Calculated properties

According to r2SCAN, a Zn atom (bonded to 4 O; 3.30 Å from the defect) at an O vacancy holding one H (charge -1; as H on metal; the missing O was bonded to 2 In and 1 Ga; nearest metals Ga at 1.9 Å, In at 2.0 Å, In at 2.2 Å, Zn at 3.3 Å and Zn at 3.4 Å) in amorphous InGaZnO4 of low density (4.75 g/cm³) (remark: not checked against measurements; a learned potential made the glass; the structure isn't a minimum in HSE06; metals trap two of the electrons, and in HSE06 such forms are almost never as stable as charge +1; without the cell's charged background, about 0.2 eV higher per unit of positive charge; with the core hole its sign may differ) has an initial-state Zn 1s core-level binding energy shift relative to the Zn average in the defect-free film of 0.34 eV and an initial-state zinc 1s core-electron binding energy minus that of the same atom without the defect of 0.13 eV.